First-principles data

r2SCAN+U shifted to the HSE06 gap run on trigonal BaLa5Cr5TiO18 [P3] finished: refractive index at 589 nm (across c) = 2.28, refractive index at 589 nm (along c) = 2.25
r2SCAN+U shifted to the HSE06 gap run on SrNiF4 [I4/mcm] finished: refractive index at 589 nm (across c) = 1.51, refractive index at 589 nm (along c) = 1.52
r2SCAN+rVV10 shifted to the HSE06 gap run on Rb2NaPaTe4 [P2/m] finished: refractive index at 589 nm (along b) = 2.71, refractive index at 589 nm (at 41° from c) = 2.62, refractive index at 589 nm (at 24° from a) = 3.05
r2SCAN shifted to the HSE06 gap run on SrCa4Cu2N4 [P4/ncc] finished: refractive index at 589 nm (across c) = 2.51, refractive index at 589 nm (along c) = 3.01